Computed values

| Crystal | Space group | Method | Result |
|---|---|---|---|
| Cu2FeGeS4 | Pmn21 | r2SCAN shifted to the HSE06 gap | refractive index n_a at 589 nm 3.45; refractive index along the b axis at 589 nm 3.84; real part of the refractive index for E ∥ c at 589 nm 3.42 |
| Ca2SiB2O7 | P-421m | DFT (r2SCAN) | second-order elastic constant C11 314 GPa; second-order elastic constant C12 107 GPa; second-order elastic constant C13 78.3 GPa; second-order elastic constant C33 254 GPa; second-order elastic constant C44 79.0 GPa; second-order elastic constant C66 113 GPa |
| Li5Ni3Mn2O10 | P-1 | r2SCAN+U | nearest-neighbour bond length d(Mn–O) 1.85 Å; nearest-neighbour bond length d(Ni–O) 1.92 Å; nearest-neighbour bond length d(Li–O) 1.99 Å |
| Au2AgAl | Imm2 | DFT (r2SCAN) | interband imaginary permittivity ε″ at 0.5 eV 51; interband imaginary permittivity ε″ at 0.75 eV 60; interband imaginary permittivity ε″ at 1 eV 52; interband imaginary permittivity ε″ at 1.25 eV 40; interband imaginary permittivity ε″ at 1.5 eV 27; interband imaginary permittivity ε″ at 2 eV 14 |
| Ca4RhZn3 | Pmm2 | DFT (r2SCAN) | ⟨V_Bader⟩(Ca) 16.4 Å3; ⟨V_Bader⟩(Rh) 36.2 Å3; ⟨V_Bader⟩(Zn) 33.0 Å3 |
| Y4MgIr | F-43m | DFT (r2SCAN) | real dielectric function ε_1(633 nm) 0.38; ε″(633 nm) 19 |
| BaAgNiF6 | C2 | r2SCAN+U | spacing between the uppermost valence band and the next one of like spin 0.21 eV |
| Sc5VRu6 | Cmmm | DFT (r2SCAN) | density of states at the Fermi level 0.65 per eV per atom |
| YCoB2 | Pnma | r2SCAN shifted to the HSE06 gap | long-wavelength refractive index 4.90; electronic contribution to the dielectric constant 24.0; index of refraction at 589 nm 4.82; birefringence in the long-wavelength limit 0.285; birefringence at a wavelength of 589 nm 0.697; direct absorption onset at α = 1 μm⁻¹ 0.95 eV |
| Ba2CeNbO6 | C2/m | r2SCAN+U | second-order elastic constant C44 28.9 GPa; second-order elastic constant C55 67.2 GPa; second-order elastic constant C66 30.4 GPa; second-order elastic constant C15 7.7 GPa; second-order elastic constant C25 -15.7 GPa; second-order elastic constant C35 -12.9 GPa |
| CuAu8Ga2 | C2/m | DFT (r2SCAN) | DOS(E_F) (with SOC) 0.27 per eV per atom |
| Ta2Pd4Pt | C2/m | DFT (r2SCAN) | formation enthalpy -0.52 eV per atom |